Simulation summary

formula; space group; system; method; ε_zz (z normal to the (0001) plane) [%]
Ti₂SnN; P6₃/mmc; -2% biaxial strain parallel to (0001); r2SCAN meta-GGA; 2.184
Bi₂O₃; P31c; -1.2% biaxial strain parallel to (0001); GGA-PBEsol; 0.295
ZrTiSnS₆; R3; +1% biaxial strain parallel to (0001); HSE06+D3; -0.443
CoNi₅; P-62m; +1% biaxial strain parallel to (0001); GGA-PBEsol; -0.679
Ge₄Si₅C₃; P3m1; +1.6% biaxial strain parallel to (0001); r2SCAN meta-GGA; -0.553
Fe₂Co; P-3m1; +1.2% biaxial strain parallel to (0001); GGA-PBEsol; -0.710
CoPd₅; R32; -3% biaxial strain parallel to (0001); GGA-PBEsol; 2.579
GaB₂As₃; P6₃mc; +1% biaxial strain parallel to (0001); r2SCAN meta-GGA; -0.206
TiNb3CN3; P3m1; +0.8% biaxial strain in the (0001) plane; r2SCAN meta-GGA; -0.980
HfSn4S4Se6; P3m1; -1% biaxial strain in the (0001) plane; r2SCAN+D3(BJ); 0.707
MgGeO3; R3; -1.2% biaxial strain in the (0001) plane; HSE06 hybrid DFT; 0.722
Cr₂MoVN₄; P-6m2; -2.25% biaxial strain parallel to (0001); r2SCAN meta-GGA; 1.093
Ba2SrAl2SnO9; P-3m1; +1.5% biaxial strain in the (0001) plane; r2SCAN meta-GGA; -0.960
La₆IrO₁₂; R-3; +3% biaxial strain parallel to (0001); r2SCAN meta-GGA; -2.373
BTe₃O₃F₁₅; P6₃/m; -1.5% biaxial strain parallel to (0001); HSE06+D3; 0.171
Ag₃AsO₃; R3c; +0.75% biaxial strain parallel to (0001); r2SCAN meta-GGA; -0.846
Cd5Hg2Te7; R3m; +1.5% biaxial strain in the (0001) plane; r2SCAN meta-GGA; -1.191
TiSHCl; R3m; -1.6% biaxial strain parallel to (0001); HSE06+D3; 0.259
Ni₂CoGaO₆; R3; +2% biaxial strain parallel to (0001); r2SCAN meta-GGA; -1.793
CaSn₂Te₃; P-3m1; -2% biaxial strain parallel to (0001); HSE06 hybrid DFT; 1.902
Bi₃SbS₂Te₄; R3m; -1.2% biaxial strain parallel to (0001); HSE06+D3; 1.216
Sr₃Al₃Si₂SbO₁₄; P321; +1.5% biaxial strain parallel to (0001); HSE06 hybrid DFT; -1.122
LaNiAl; P-62m; +0.8% biaxial strain parallel to (0001); r2SCAN meta-GGA; -0.799
Ti6Al3C2N; P6322; -0.75% biaxial strain in the (0001) plane; r2SCAN meta-GGA; 0.418
ZrRh₄Ga₃; R-3m; +2% biaxial strain parallel to (0001); r2SCAN meta-GGA; -1.771
ZnMn2CrO6; R3; -0.75% biaxial strain in the (0001) plane; r2SCAN meta-GGA; 0.757
Pd₂AuTe₆; P-31m; +1.2% biaxial strain parallel to (0001); r2SCAN meta-GGA; -1.407
Ba₃Mg₂Cu₂Bi₄; P-3m1; -1% biaxial strain parallel to (0001); r2SCAN meta-GGA; 0.670
Fe₃Al₂Si; P-3m1; -1% biaxial strain parallel to (0001); GGA-PBEsol; 0.546
CS14; R-3m; +3% biaxial strain in the (0001) plane; HSE06+D3; -1.631
CoNi3Sn2; P-3m1; -3.6% biaxial strain in the (0001) plane; r2SCAN meta-GGA; 2.499
Ta₂W₃Mo₂; R-3m; +1% biaxial strain parallel to (0001); r2SCAN meta-GGA; -1.036